MACE-MPA-0 (machine-learned potential) predicts that Zn3PbCd6S2Te8 [P1] has a cell volume per atom of 33 Å3/atom.